Simulation summary

According to r2SCAN meta-GGA, BCoO$_{3}$ in R$\bar{3}$c, No. 167 has an E$_{form}$ of -1.89 eV/atom.

According to r2SCAN meta-GGA, NaO$_{2}$Ta in P6$_{3}$/mmc, No. 194 has an E$_{form}$ of -2.44 eV/atom.

At the HSE06 hybrid DFT level, Cu2HfTe3 in Cc shows an E$_{form}$ of -0.43 eV/atom.

According to r2SCAN meta-GGA, LiCa2MgN2 in R3m has an E$_{form}$ of -0.81 eV/atom.

According to r2SCAN meta-GGA, AlAsSi in P3m1, No. 156 has an E$_{form}$ of -0.35 eV/atom.

At the r²SCAN+rVV10 level, Cu$_{5}$Rb$_{3}$Se$_{5}$ in Imm2, No. 44 shows an E$_{form}$ of -0.64 eV/atom.

At the r²SCAN+rVV10 level, B$_{4}$Be$_{2}$F$_{4}$H$_{3}$N$_{5}$ in R3, No. 146 shows an E$_{form}$ of -1.88 eV/atom.

According to r2SCAN meta-GGA, As$_{2}$CaCu$_{4}$ in R$\bar{3}$m, No. 166 has an E$_{form}$ of -0.41 eV/atom.

According to r2SCAN meta-GGA, Bi$_{2}$Hg$_{2}$Sr in I4$_{1}$/amd, No. 141 has an E$_{form}$ of -0.34 eV/atom.

According to r²SCAN+rVV10, SSe$_{3}$Y$_{4}$ in Cmmm, No. 65 has an E$_{form}$ of -2.11 eV/atom.

According to r2SCAN meta-GGA, AlNaTe$_{2}$ in C2/c, No. 15 has an E$_{form}$ of -0.83 eV/atom.

According to DFT (PBEsol), Ta2CoNi4 in C2/m has an E$_{form}$ of -0.34 eV/atom.